Calculated properties

rVV10 run on monoclinic antimony selenobromide (SbSeBr) (space group P21/m, No. 11) (remark: without LO-TO splitting) finished: highest optical phonon frequency at Γ = 194 cm^-1
SevenNet-l3i5 (machine-learned potential) run on tetragonal Co1 Ta3 W2 (space group P4/mmm, No. 123) (remark: without LO-TO splitting) finished: highest optical phonon frequency at Γ = 189 cm^-1